Computed values

At the PBEsol on HSE06 geometries level, Ga on Al's site next to a vacancy of O in theta-Al2O3 [C2/m] (charge -1, spin 1/2, on the Al site with 4 O at a mean 1.77 Å and the O site with 3 Al at a mean 1.79 Å, about C1 symmetry, nucleus: O with 3 Al at 1.75 to 1.89 Å, 1.89 Å from the atom with the most spin) shows an isotropic ¹⁷O hyperfine coupling a of -62.2 MHz, an axial ¹⁷O hyperfine coupling b (A∥ = a + 2b) of -5.59 MHz, a quadrupole coupling eQVzz/h of ¹⁷O of 2.41 MHz and a net spin on the atom (in its Voronoi cell) of 0.052 electrons.
At the r2SCAN level, vacancy-compensated Zn-doped Hf$_{0.5}$Zr$_{0.5}$O$_2$ in the antipolar Pbca structure, 3.12% Zn on cation sites, 1.56% V_O on O sites (epitaxially strained to the (111) plane of the polar phase at +2% biaxial strain, in its own lowest-energy orientation, single Zr$_{16}$Hf$_{15}$ZnO$_{63}$ SQS) (remark: not checked against measurements) shows a shortest edge of the pseudocubic cell of 5.082 Å, a middle edge of the pseudocubic cell of 5.125 Å and a longest edge of the pseudocubic cell of 5.301 Å.
According to r²SCAN+rVV10, a 5-atom Ag cluster on α-cristobalite SiO2(101) with 2.4 OSiMe3 and 2.4 OH per nm² (lowest form found, unreacted with the surface) (remark: this method missed its lab check; an atom lies within the surface; may include a change of the surface itself; the program warned about an electronic state; the flat form isn't level) has a binding energy per atom against isolated adatoms (positive if bound) of 1.22 eV and an energy to detach one atom as an isolated adatom of 1.43 eV.
According to B3LYP-D4/C-PCM, the second transition state in the aqueous oxidation of the Si-Si bond of SiF3-Si(GeH3)3 (a cluster model of SiGe) by HO2⁻ (3 further explicit waters, etchant at 1 mol/L, multistep oxidation; at this point: Si-O forms, Si-Si breaks, O-O breaks and H transfer) has a Si-Si distance (bond to the leaving group) of 2.478 Å and a magnitude of the imaginary frequency of 418 cm-1.
At the r2SCAN level, Ag at the Σ9 (221)[1-10] symmetric tilt grain boundary in fcc Rh (one solute atom per 0.87 nm²) (remark: not checked against measurements; the host has moments that may be an artifact) shows a free-surface segregation energy from a substitutional site in bulk Rh (negative if bound) (solute at its most stable site on either fracture surface) of -1.44 eV.
According to r²SCAN+rVV10 with spin–orbit coupling, Ta adatom on a freestanding 2H-WS$_2$ monolayer (remark: the same atoms are lower as another defect; such values missed their lab check) has a transition level above valence band (+1/0) of 0.66 eV, a transition level below conduction band (+1/0) of 1.05 eV, a transition level relative to the vacuum level (+1/0) of -5.06 eV, a transition level above valence band (0/-1) of 1.66 eV, a transition level below conduction band (0/-1) of 0.05 eV and a transition level relative to the vacuum level (0/-1) of -4.06 eV.
At the r²SCAN+rVV10 level, the reaction Si-O + H2S → Si-SH + H-O of one molecule with one Si-O bond in organosilicate glass (SiCOH) with 25% of its bridges as Si-CH$_2$-Si (Si$_{32}$C$_{16}$O$_{48}$H$_{32}$ model) (in the activated complex for reaction at Si in 4-fold O coordination, cleaving a typical 1.62 Å bond to O that links 2 Si at an angle of 136°) (remark: the glass is a bond-switching model; leaves out any barrier to the bond's final parting) shows an imaginary wavenumber with the rest of the glass held still of 308 cm-1, a distance from the attacked Si to the leaving O of 1.81 Å, a distance from the attacked Si to the molecule's S of 2.65 Å, a distance from the molecule's S to the transferred H of 2.07 Å and a distance from the leaving O to the transferred H of 1.00 Å.
At the r2SCAN level, an O atom (bonded to 1 Ga and 3 Zn; 3.78 Å from the defect) at an O vacancy holding two H (charge +2; as one H on metal and a hydroxyl; the missing O was bonded to 2 Ga and 1 Zn; nearest metals Ga at 1.8 Å, Zn at 2.2 Å, Ga at 2.9 Å, Zn at 3.1 Å and Ga at 3.2 Å) in amorphous Ga-Zn oxide (Ga:Zn = 1:1) (remark: such values missed their lab check; a learned potential made the glass) shows a quadrupole coupling C_Q of ¹⁷O of -1.60 MHz and a field-gradient asymmetry η of 0.31.
According to r²SCAN on HSE06 geometries, Ti on Hf's site in HfSiO4 [I41/amd] (charge +1, spin 1/2, about C1 symmetry, nucleus: Si with 4 O at 1.61 to 1.67 Å, 1.67 Å from the atom with the most spin) (remark: the isotropic part lacks core polarization) has an isotropic ²⁹Si hyperfine coupling a of 23.3 MHz and an axial ²⁹Si hyperfine coupling b (A∥ = a + 2b) of -0.59 MHz.
According to r²SCAN+rVV10, SiHMe3 adsorbed on GaN(0001), with OH on three in four of the top Ga atoms and H2O on the rest (adsorbed as the whole molecule, 0.95 per square nanometre) (remark: the slab has an unscreened polarization field; the surface is metastable, as it has a lower form) has a shortest nonbonded distance from adsorbate H to surface O of 2.41 Å.
According to harmonic transition-state theory on rev-vdW-DF2, the reaction Ru(cymene)(chd)* → Ru(cyclo[C(C(CH3)2)CHCHC(CH3)CHCH])(chd)* + H* on Ru(10-11) (chd: 1,3-cyclohexadiene, cymene: p-cymene) (remark: this method missed its lab check on barriers; an adsorbate's ring lies on the surface, and has nearly left its metal) has a log10 of the backward rate constant in s⁻¹ (300 °C, per site at unit coverages) of -20.4.
According to r²SCAN+rVV10, a wurtzite-phase Al$_{0.67}$Sc$_{0.33}$N (0001) layer between two grounded Ru (0001) contacts (8 cation planes thick, ordered alloy with zigzag chains of the rarer cation, hcp Ru strained to fit the film, abrupt single-domain model, with 1/3 N removed for each outermost cation at its top interface, polarized toward the top interface) (remark: not checked against measurements) has an out-of-plane polarization in the film's middle as a share of the bulk's of 98 %.
According to TASK, V_Si near the SiO$_2$/Si(001) interface, model 3 (4.9 Å into the Si from interface 1, at a site bonded to 4 Si) (remark: one site in one model; one charge is only metastable; a nearby site is lower; a lower state of another sort isn't counted; a broken-symmetry spin state; the same calculation in HSE06 missed its lab check) has a transition level above valence band of Si (+1/0) of -0.07 eV.
At the r²SCAN ΔSCF on r²SCAN+rVV10 geometries level, a Ti atom (bonded to 4 Cl, and to N and 2 Ta of the surface) of intact adsorbed TiCl4 on distorted cubic TaN(100) without adsorbates (coverage 0.65 × 10¹⁴ cm⁻²) (remark: its lab check passed, but had no case like this; the thin slab distorts; the surface is metastable, as it has a lower form; the slab is probably too thin, so it may be 0.4 eV off; its calibration, in a metal, may not carry over; less sure for a transition metal in a compound) shows a core-level Ti 2p3/2 binding energy (from the Fermi level, calibrated to one measured line) of 454.48 eV.
According to r²SCAN+rVV10, Li/Ga co-substituted ZnO in the layered hexagonal phase, kept flat, with cation-site fractions of 16.7% and 16.7%, respectively (zero pressure, one Zn$_{32}$Li$_8$Ga$_8$O$_{48}$ SQS) has an effective coordination number of Zn of 4.4, a mean bond length of Zn of 2.016 Å, an effective coordination number of Li of 4.3, a mean bond length of Li of 2.028 Å, an effective coordination number of Ga of 4.4 and a mean bond length of Ga of 1.913 Å.
According to HSE06 on r²SCAN geometries, an In atom (bonded to 4 O and 1 H; to 5 O without the defect; 2.11 Å from the defect) at an O vacancy holding one H (charge -1; as H on metal; the missing O was bonded to 4 In; nearest metals In at 2.2 Å, In at 2.3 Å, In at 2.5 Å, In at 2.6 Å and Ga at 3.5 Å) in amorphous indium gallium zinc oxide with an atomic ratio of In:Ga:Zn = 3:1:1 (remark: such values missed their lab check, which had only other elements; a learned potential made the glass; it may ionize in a larger cell; metals trap two of the electrons, and in HSE06 such forms are almost never as stable as charge +1) has a quadrupole coupling C_Q of ¹¹⁵In of -314 MHz.
At the rev-vdW-DF2 level, Al(acac)(CH3)2 adsorbed on Al/Cu-terminated θ-CuAl2(101) (acac: acetylacetonate) (remark: this method missed its lab check on binding energies) shows a harmonic free energy of adsorption at 10 Pa (200 °C) of 0.40 eV, a harmonic free energy of adsorption at 10 Pa (300 °C) of 0.72 eV and a harmonic free energy of adsorption at 10 Pa (400 °C) of 1.04 eV.
According to r2SCAN, a Ga atom (bonded to 4 O; 3.18 Å from the defect) at interstitial H (charge -1; as a hydroxyl; nearest metals Zn at 2.4 Å, In at 2.7 Å, In at 3.1 Å, Ga at 3.1 Å and Ga at 3.2 Å) in amorphous indium gallium zinc oxide with an atomic ratio of In:Ga:Zn = 4:1:1 (remark: such values missed their lab check; a learned potential made the glass; it may ionize in a larger cell; metals trap two of the electrons, and in HSE06 such forms are almost never as stable as charge +1; includes a lasting rearrangement of the glass) has a quadrupole coupling C_Q of ⁷¹Ga of 17.2 MHz and a field-gradient asymmetry η of 0.84.
At the HSE06 ΔSCF on r²SCAN geometries level, an In atom (neighbours O at 2.07, 2.08, 2.11, 2.12 and 2.26 Å; nearest metal Ga at 3.02 Å; 2.19 Å from the defect) at an O vacancy (charge +2; the missing O was bonded to 2 In and 1 Ga; nearest metals Ga at 2.1 Å, In at 2.2 Å, In at 2.4 Å, Ga at 2.9 Å and Ga at 3.4 Å) in amorphous indium gallium oxide with an atomic In:Ga ratio of 1:2 (remark: not checked against measurements; a learned potential made the glass; without the cell's charged background, about 0.2 eV higher per unit of positive charge) shows a core-level In 3d binding-energy shift (relative to its element's mean in the defect-free film) of -0.05 eV.
At the PBEsol level, a titanium interstitial defect ($\mathrm{Ti_{i}}$) in ZB InP (minimum-energy geometry along the jump path) (remark: the same calculation in r2SCAN missed its lab check) shows an isotropic principal value of the elastic dipole (positive if it expands the crystal) (charge +4, Fermi level at the valence band top) of 12.0 eV.
According to LAK on r²SCAN geometries, an O atom (of a hydroxyl; neighbours In at 2.22 Å (which has 5 O), In at 2.23 Å (5 O), In at 2.23 Å (6 O); H at 1.019 Å; 1.02 Å from the defect) at interstitial H (charge +1; as a hydroxyl; nearest metals Ga at 2.4 Å, In at 2.6 Å, In at 2.6 Å, In at 2.7 Å and In at 2.9 Å) in amorphous In-Ga oxide (In:Ga = 1:1) (remark: such values missed their lab check; a learned potential made the glass) has a quadrupole coupling C_Q of ¹⁷O of -3.81 MHz and a field-gradient asymmetry η of 0.66.
At the rev-vdW-DF2 with spin-orbit coupling level, a bilayer of HfSSe (S-Hf-Se from the bottom) on HfSSe (Se-Hf-S from the bottom) in AcB AcB stacking (stacking order: bottom → top, anions: uppercase) (remark: not checked against measurements) shows a calculated band gap of 0.49 eV.
At the r2SCAN level, cubic AlN [F-43m] (under [100] uniaxial tensile stress) (remark: past the first instability in r2SCAN) shows a transverse strain (along [010], at 52.5% tensile strain) of -3.2 %.
According to transition-state theory on PBEsol with r²SCAN+rVV10's prefactor, a single Zn adatom on Re(0001) (remark: the same calculation in r2SCAN+rVV10 missed its lab check on barriers) has a rate per path of hopping in the easiest direction (25 °C) of 1.2e+10 s⁻¹ and a rate per path of hopping in the easiest direction (100 °C) of 3.3e+10 s⁻¹.